Simulation summary

rhombohedral ordered Cd0.5Zn0.5S0.5Se0.5 (R3m), (11-20) slab, 4.1-Å-thick slab; PET-OMAD-S+D3(BJ) (machine-learned potential); surface energy per unit area: 0.56 J m⁻²